First-principles data

crystal	space group	method	theoretical band gap [eV]
tetragonal La4Ag2O (lanthanum silver oxide)	I4/mmm	HSE06	0.00